When a tetragonal CoPt₂(001) slab (I4₁/amd) (17.2 Å thick film) is calculated with DFT (r2SCAN) (remark: doubtful), the spin polarisation near the Fermi level is -44.78 %.